First-principles data

nitrogen-on-oxygen substitutional defect in amorphous indium-gallium-zinc oxide (In:Ga:Zn molar ratio of 2:1:2), O site with Ga, Zn and In neighbors at 1.80, 1.96 and 2.10 Å in the pristine host, Fermi level at the CBM, relative to ½N2 and ½O2 by HISS (remark: a learned potential made the glass; not checked against measurements, and a related check on crystals missed; a single hole may be bound too weakly; one site in one model) → formation energy at charge 0 4.76 eV
bare Ru(0001) vs. methylated amorphous SiO2 standing in for SiOCH, σ(Si-CH3) = 2.8 nm⁻², σ(OH) = 1.4 nm⁻², initial uptake of (2,4-dimethylpentadienyl)(ethylcyclopentadienyl)ruthenium after the inhibitor butanal (100 Pa; a full layer wherever it stays), gas-phase precursor at a pressure of 10 Pa by transition-state theory on optB88-vdW//r²SCAN+rVV10 (no better than guessing on published processes) (remark: r2SCAN+rVV10 missed its lab check on sticking probabilities; first steps on ideal surfaces, not a film's selectivity; one patch of a glass that a learned potential made; the slab may have a lower form; this approach missed its lab check on selectivity; uptake on Ru(0001) may be too high; uptake on SiOCH may be too low) → orders of magnitude by which uptake on Ru(0001) is faster than on SiOCH at 250 °C -1.5, orders of magnitude by which uptake on Ru(0001) is faster than on SiOCH at 350 °C -1.6
bare a-InGaZnO4, Br atom (bonded to 2 Zn of the surface) of reacted HBr (split into Br (on Zn) and H (on O)), adsorbed at an areal density of 0.86/nm² by PBEsol ΔSCF on r²SCAN+rVV10 geometries (remark: not checked against measurements; one small patch, and a learned potential made the glass; other products may be lower) → Br 3d5/2 binding energy minus that of Br bonded to H in gaseous HBr -2.44 eV
adsorbed RuH(PF3)3 on Al-terminated RuAl(100) by rev-vdW-DF2 → net adsorbate charge (Bader partitioning of the electron density) -1.45 e, adsorption-induced work function change at a coverage of one adsorbate per 1.61 nm² 0.79 eV, harmonic ν_max of the adsorbate 1579 1/cm
MFM capacitor of tetragonal (P4mm) PbTiO3 (001) with its Rh-terminated RhAl(001) top and bottom electrodes shorted, 16 cation planes thick, ending in TiO2 below and PbO above, CsCl-type RhAl strained to fit the film, abrupt single-domain model, polarized away from the top interface, planes counted from the interface that the polarization points away from by r²SCAN+rVV10 (remark: not checked against measurements; the electrode is strained by up to 7.8%) → layer-resolved out-of-plane cation–anion polar shift (cation layer 7) 0.34 Å, layer-resolved out-of-plane cation–anion polar shift (cation layer 8) 0.27 Å, layer-resolved out-of-plane cation–anion polar shift (cation layer 9) 0.34 Å, layer-resolved out-of-plane cation–anion polar shift (cation layer 10) 0.27 Å, layer-resolved out-of-plane cation–anion polar shift (cation layer 11) 0.34 Å, layer-resolved out-of-plane cation–anion polar shift (cation layer 12) 0.26 Å
clean Si(100)-p(2×2) surface with asymmetric dimers, Cl atom (in ClMoO2; bonded to Mo) of the adsorbed product of the step MoO2Cl2 → MoO2Cl* + Cl*, adsorbed at an areal density of 0.85/nm² by r²SCAN on r²SCAN+rVV10 geometries (remark: the product may have lower forms) → Cl Bader charge (ground state) -0.56 e
unsupported 8-cation-layer (011) slab cleaved from ferroelectric o-Hf0.5Zr0.5O2 (Pca21), polar axis [001], Hf planes alternating with Zr planes, O → 2 F substitution at a coverage of 3 per 37 Å² on each surface by r²SCAN+rVV10 (remark: not checked against measurements) → layer-averaged bond length for cation layer 7 (layer 1 at the positive polar face) 2.142 Å, layer-averaged bond length for cation layer 8 (layer 1 at the positive polar face) 2.051 Å
low-cristobalite SiO2 (101) facet terminated by single silanols at 4.9/nm², O atom (in C3H9O3Si; bonded to O and Si; accepting an H bond from O) of the adsorbed product of the step O-SiMe3* + O3 → O-SiMe2(OOOMe)* (earlier: SiMe3(NMe2) binds at O-H and loses NMe2 as HNMe2), adsorbed at an areal density of 0.61/nm² by r²SCAN ΔSCF on r²SCAN+rVV10 geometries (remark: not checked against measurements; the product may have lower forms) → initial-state part of the O 1s XPS chemical shift relative to oxygen bonded to one neighboring oxygen in O3 vapor -0.97 eV
zincite (ZnO), fluorine dopant on an oxygen site by DD-RSH-CAM + a hydrogenic model with r²SCAN's band mass (remark: the host's gap may be too wide; this method missed its lab check) → (+/0) level relative to the valence band maximum 3.91 eV, (+/0) level's depth below the conduction band minimum 0.03 eV
β-Si3N4 (P63/m), Sn on Si's site, net spin 1 μB at charge -1 and 0 μB at charge -2 by r²SCAN + one-dimensional multiphonon theory with HSE06 coupling (remark: one charge is never the lowest (negative U); it has rearranged away from the named sites; one vibration describes it poorly; depends on where the coupling is taken; such values missed their lab check badly, and real capture can be far faster) → electron capture cross section by direct multiphonon emission at 300 K for the defect in charge state -1 3.5e-18 cm²
non-crystalline Ga-Zn oxide of metal composition Ga:Zn = 1:2, O atom (bonded to 2 Ga and 1 Zn; 3.25 Å from the defect) at an O vacancy holding one H (charge -1; as H on metal; the missing O was bonded to 4 Zn; nearest metals Zn at 1.6 Å, Zn at 1.8 Å, Zn at 1.9 Å, Zn at 2.1 Å and Zn at 2.9 Å) by r²SCAN (remark: such values missed their lab check; a learned potential made the glass; it may ionize in a larger cell; metals trap two of the electrons, and in HSE06 such forms are almost never as stable as charge +1) → ¹⁷O NMR quadrupolar coupling parameter C_Q 5.18 MHz, quadrupole asymmetry parameter η 0.25
InMe3 adsorbed on fluorinated monoclinic ZrO2(-111), with 18.0 F per nm², non-dissociative adsorption, θ = 0.75 nm⁻² by rev-vdW-DF2//r²SCAN+rVV10 (remark: not checked against measurements; partly dissociated, with a bond stretched by over 18%; the surface is metastable, as it has a lower form; at best metastable, as a reacted form is lower in r2SCAN+rVV10; a bond of the surface opens) → adsorption energy, defined as E(adsorbate/surface) − E(surface) − E(free adsorbate) -0.60 eV
a C vacancy near the interface of SiO2 on 4H-SiC(11-20), 2.2 Å into the 4H-SiC from interface 2, at a site bonded to 4 Si by HSE (remark: one site in one model; the defect moves or rebonds away from this site; this method missed its lab check; includes rebonding) → vertical (+2 → +1) level relative to the valence band maximum of 4H-SiC 2.81 eV, energy gained by relaxing the defect in charge state +1 from the geometry of charge state +2 2.72 eV, ΔQ between the relaxed geometries of charge states +2 and +1 6.9 amu^½ Å
isolated neutral Ga–Se atom pair, zero of energy at infinitely separated atoms, lowest electronic state obtained by scalar-relativistic CCSD(T) (remark: not checked against measurements) → energy relative to the separated atoms at R = 1.1 Å 67.35 eV, energy relative to the separated atoms at R = 1.2 Å 42.39 eV, energy relative to the separated atoms at R = 1.3 Å 26.32 eV, energy relative to the separated atoms at R = 1.4 Å 15.70 eV, energy relative to the separated atoms at R = 1.5 Å 8.628 eV, energy relative to the separated atoms at R = 1.6 Å 3.946 eV
Cl at the Rh(111)/β-Si3N4(0001) coincidence interface, solute coverage 1 atom per 1.56 nm², 25:3 coincidence cell, 30° rotation, Si3N4 strained 2% and 2% by GGA-PBEsol (remark: the same calculation in r2SCAN missed its lab check; an idealized interface, with no sites tried inside the Si3N4) → change in Griffith work of interfacial separation per solute atom (Rice-Wang, negative if embrittling), solute on the rhodium fracture surface -2.68 eV
gas-phase reaction Rh(acac)(C4H6) → Rh(C4H6) + acac, C4H6: butadiene, acac: acetylacetonato by a collision-limit estimate on ωB97M-V//PBE0-D3(BJ) (remark: not checked against measurements; unsure, as CCSD(T) disagrees) → log10 of an upper bound on the high-pressure rate constant in s⁻¹ at 200 °C -24.2, log10 of an upper bound on the high-pressure rate constant in s⁻¹ at 300 °C -16.2, log10 of an upper bound on the high-pressure rate constant in s⁻¹ at 400 °C -10.6
CdCu2 Laves phase (P63/mmc), crystal structure from r2SCAN by r²SCAN + Boltzmann transport with a constant mean free path (remark: not checked against measurements) → transverse orbital magnetoresistance ratio averaged over three axes for field times mean free path of 100 T nm 4.5 %, transverse orbital magnetoresistance ratio averaged over three axes for field times mean free path of 1000 T nm 74 %, three-axis-averaged longitudinal orbital magnetoresistance at Bλ = 100 T·nm 2.4 %, three-axis-averaged longitudinal orbital magnetoresistance at Bλ = 1000 T·nm 34 %
alpha-GeTe (R3m), gold at an interstitial site, μ_Au − μ_Au(elemental) = 0 eV by r²SCAN+rVV10 with HSE06 band edges + a hydrogenic model with r²SCAN's band mass (remark: a lower state may be missing; not checked against measurements) → defect formation energy ΔHD,q (q = 0, EF = EV) 1.71 eV
a free-standing (100) film of 6 cation layers cut from monoclinic (P21/c) HfO2, at +3% biaxial strain, bare by HSE06 on r²SCAN+rVV10 geometries (remark: not checked against measurements; the k-mesh can miss a band edge) → average ionization potential of the two surfaces 8.30 eV, χ (mean of both faces) 3.15 eV, calculated band gap (counting any surface states) 5.15 eV
the gas-phase reaction TiCl3(Me-amd) → TiCl3 + Me-amd, Me-amd: N,N'-dimethylacetamidinato by a collision-limit estimate on r²SCAN-D4//PBE0-D3(BJ) (remark: not checked against measurements) → log10 of an upper bound on the high-pressure rate constant in s⁻¹ at 200 °C -19.5, log10 of an upper bound on the high-pressure rate constant in s⁻¹ at 300 °C -12.8, log10 of an upper bound on the high-pressure rate constant in s⁻¹ at 400 °C -8.0
a free-standing (100) film of 7 cation layers cut from body-centred tetragonal (P42/mnm) AlN, indexed on a 5.3 × 5.3 × 3.1 Å cell, bare by r²SCAN+rVV10 (remark: not checked against measurements; the k-mesh can miss a band edge) → average ionization potential of the two surfaces 5.86 eV, χ (mean of both faces) 2.09 eV, calculated band gap (counting any surface states) 3.77 eV
bare Mo(110) surface, MoCl5 adsorbed on a full inhibitor layer of methanesulfonic acid (bound by MeSO3H → CH3SO3* + ½ H2; 5.9 per nm²), less one molecule per cell,, supercell area 1.54 nm², p_gas = 10 Pa by transition-state theory on optB88-vdW//r²SCAN+rVV10 (remark: not checked against measurements; each molecule is taken to wait as the bound ion; the adsorbed precursor is ionized, so this holds only at about one per cell; the reference layer relaxed to a lower form; with estimated vibrations) → log10 θeq of the intact molecule at 400 °C, neglecting reactions 0.0
solid Al(CH2SiMe3)3 (CH2SiMe3 has SMILES C[Si](C)(C)[CH2-]), molecular crystal, SG P-1, 2 f.u./primitive cell, hypothetical packing modeled on the In analog by rev-vdW-DF2 (remark: this method missed its lab check on differences between like compounds; this functional's sublimation energies depend on the pseudopotentials) → E_sub (no ZPE or thermal corrections) 127.1 kJ mol⁻¹, subl. enthalpy (298 K, ΔE_static − 2RT approximation) 122.1 kJ mol⁻¹, static sublimation energy without molecular relaxation 194.7 kJ mol⁻¹, ΔE_relax (isolated molecule, crystal geometry → optimized geometry) -67.6 kJ mol⁻¹
gas-phase reaction YCl3(OMe2) → YCl3 + Me2O by ωB97M(2)//PBE0-D3(BJ) (remark: not checked against measurements) → bond dissociation enthalpy (BDE) at 298 K 140.0 kJ mol⁻¹
bixbyite Dy2O3, tin dopant on a dysprosium site, site 8a, first coordination shell 6 × O, average site–O distance 2.28 Å by r²SCAN → closest tin–oxygen distance, charge state +1 2.12 Å, magnitude of the Sn displacement from its lattice site for defect charge +1 0.00 Å
transformation of SiF3(NHSiH3) plus NH3 into SiH3(NH2) plus SiF3(NH2) under aqueous conditions, undissociated solutes at 1 mol L⁻¹ in pure water, no explicit solvent molecules by PBE0-D3(BJ)/SMD//B3LYP-D4 (remark: checked against only a few measurements) → free energy of reaction ΔGr (T = 25 °C) 0.8 kJ mol⁻¹
*RuO4 → *RuO3 + *O on Ru(0001) predosed with hydrogen to 7.9 atoms nm⁻², slab cell with a surface area of 1.02 nm² by harmonic transition-state theory on RPBE//rev-vdW-DF2 (remark: no saddle, as the path falls straight to the products; may be too fast, as any rise to the separated fragments isn't counted) → log10(reaction probability per collision from the gas) at 300 °C, site blocking by the layer ignored 0.0
amorphous phase of In-Ga-Zn-O with 1:4:1 cation stoichiometry, Zn atom (bonded to 5 O; 3.83 Å from the defect) at an O vacancy holding two H (charge 0; as two H on metals; the missing O was bonded to 3 Ga; nearest metals Ga at 1.8 Å, Ga at 2.0 Å, Ga at 2.4 Å, Ga at 2.8 Å and Zn at 3.2 Å) by r²SCAN (remark: not checked against measurements; a learned potential made the glass; with the core hole its sign may differ) → initial-state Zn 1s core-level binding energy shift relative to the Zn average in the defect-free film -0.36 eV, Zn 1s binding energy shift in the initial-state approximation, relative to the same atom without the defect 0.03 eV
TS2 for Sc–O bond cleavage in Sc(OH)F(H2O)-OSc(OH)2(H2O) (Sc2O3 cluster model) by aqueous HF2⁻, 3 further explicit waters, etchant at 1 mol/L, a path on which the metal first binds the new group; at this point: Sc-F forms by B3LYP-D4/C-PCM → Sc–O distance to the leaving group 2.132 Å, abs(ν_imag) 92 1/cm, forming Sc–F bond distance 3.036 Å, attack angle relative to the bond to the leaving group 77 degrees
tetragonal P42/nmc ZrO2 with Y and V substituting 9.38% and 9.38% of the cations, respectively, zero external stress, random alloy modelled by one Zr26Y3V3O64 SQS by GGA-PBEsol (remark: not checked against measurements) → shortest lattice parameter of the pseudocubic cell 5.084 Å, bpc (apc ≤ bpc ≤ cpc) 5.112 Å, longest pseudocubic lattice parameter 5.180 Å
amorphous phase of In-Ga-Zn-O with 1:1:4 cation stoichiometry, Ga atom (bonded to 4 O; 3.85 Å from the defect) at an O vacancy holding one H (charge -1; as H on metal; the missing O was bonded to 4 Zn; nearest metals Zn at 1.5 Å, Zn at 1.7 Å, In at 2.1 Å, Zn at 2.7 Å and Zn at 3.3 Å) by r²SCAN (remark: such values missed their lab check; a learned potential made the glass; it may ionize in a larger cell; metals trap two of the electrons, and in HSE06 such forms are almost never as stable as charge +1) → NQCC C_Q for Ga-71 -13.7 MHz, quadrupole asymmetry parameter η 0.59
(111) surface of iridium with 25% of its fcc hollows occupied by oxygen in a 2×2 superstructure, Cl atom (bonded to Si, and to Ir of the surface) of intact adsorbed Si2Cl6, adsorbed at an areal density of 0.98/nm² by RPBE ΔSCF on r²SCAN+rVV10 geometries (remark: not checked against measurements; at best metastable, as a reacted form is lower) → Cl 2p3/2 core-electron binding energy shift (ΔCEBE) relative to Cl bound to Si in an isolated Si2Cl6 molecule once the adsorbate-free substrate's work function is added -1.28 eV